At the HSE06 level, a (110) slab of orthorhombic Pd₂P (space group Cmc2₁, orthorhombic) (7.9 Å film) (remark: doubtful: the cells may differ in a second way, such as a distortion that only some of them made, so their differences needn't come from the stated change) shows an E_vac − E_F of 4.85 eV. At the r2SCAN+SOC level, Mg4Au6InHg (space group P2/m) shows a mean density of states in a window of roughly ±0.4 eV centred on E_F of 0.248 states/eV per atom. At the PBEsol+D3(BJ) level, the (100) surface of SnGeO4 (space group Pmmm) (7.6 Å film) shows an ionisation energy of 6.48 eV. At the HISS level, a (112̄0) slab of trigonal Zn₃MgSe₃Te (space group P3m1, trigonal) (10.3 Å film) shows a calculated direct gap E_g,dir of 2.915 eV. At the r2SCAN level, a neutral B interstitial in Sc4BBrCl4 (space group C2/m) (30-atom cell) shows a mean density of states in a window of roughly ±0.4 eV centred on E_F of 0.321 states/eV per atom. According to LDA, a substitutional arsenic impurity at the sulfur site in rhombohedral Hg₂Cd₂STe₃ (space group R3m, rhombohedral) (1 in 4) has a calculated electronic gap between occupied and empty levels of 0.000 eV. According to LDA, GaCr₂C MAX phase has a mean density of states in a window of roughly ±0.4 eV centred on E_F of 0.914 states/eV per atom. At the r2SCAN level, a substitutional indium impurity at the lead site in orthorhombic PbCdRb₂ (space group Cmcm, orthorhombic) (1 in 8) shows a substitution energy E_sub of 0.68 eV.